Compound	Symmetry	Functional	Shear modulus G [GPa]	Modulus of elasticity in tension [GPa]
V$_3$S	P4$_2$/nbc	r2SCAN meta-GGA	101	263